| crystal | space group | case | theory | result |
|---|---|---|---|---|
| Si | #227 | ordered alloy with magnesium at a site fraction x = 1/16 on the silicon sublattice, neutral Si<sub>15</sub>Mg supercell, space group F-43m, uniaxial tension along [111], all other stress components relaxed | r2SCAN | strain energy (at 15% tensile strain) 148.4 meV/atom; strain energy (at 17.5% tensile strain) 195.6 meV/atom; strain energy (at 20% tensile strain) 243.0 meV/atom |
| HfO<sub>2</sub> | #14 | baddeleyite phase, a < b < c, β = 100°, equibiaxial tensile strain in the (001) plane, relaxed along the plane normal | r2SCAN | strain energy (at 0.8% biaxial strain) 2.0 meV/atom; strain energy (at 2% biaxial strain) 12.4 meV/atom; strain energy (at 4% biaxial strain) 47.8 meV/atom; strain energy (at 5% biaxial strain) 72.9 meV/atom; strain energy (at 5.5% biaxial strain) 86.9 meV/atom; strain energy (at 5.7% biaxial strain) 93.0 meV/atom |